First-principles data

## SrFeSn(PO4)3 [R-3, No. 148]
HSE06 results
electronic permittivity: 2.87
refractive index: 1.70
birefringence: 0.023
reflectance below the gap: 0.067
electronic polarisability: 21.7 Å³ per formula unit

## cotunnite hafnium(IV) oxide, mobile electrons
r2SCAN with spin–orbit coupling results
Seebeck coefficient at 900 K (doping 1e+18 per cm³): -629 μV/K
Seebeck coefficient at 900 K (doping 1e+19 per cm³): -432 μV/K
Seebeck coefficient at 900 K (doping 1e+20 per cm³): -238 μV/K
Seebeck coefficient at 900 K (doping 1e+21 per cm³): -79 μV/K

## Rh2CrSn [I4/mmm]
PBEsol results
current weighted mean free path at 300 K: 6.1 nm
size of the currents spin polarisation: 0.0 %

## clinopyroxene CaCoGe2O6, at 300 K
r2SCAN+U results
cubic forces at classical thermal displacements percent of harmonic: 16
four phonon percent of heat carrying phonons scattering: 6
tunnelling percent of conductivity: 10